DFT (LDA) run on Be2TeO (space group P-4m2) finished: electronic DOS in a window of about ±0.4 eV centered on the Fermi energy = 0.065 states/eV per atom
DFT-PBEsol run on Al3AsSb2 (space group P-3m1) (remark: without LO-TO splitting) finished: top zone-centre optical mode = 281 1/cm
DFT-r2SCAN run on NaLiRaSnSe4 (space group I-4) finished: E_form = -1.34 eV atom⁻¹
DFT-r2SCAN run on Mg2Cu3Si (space group R-3m) finished: E_form = -0.22 eV atom⁻¹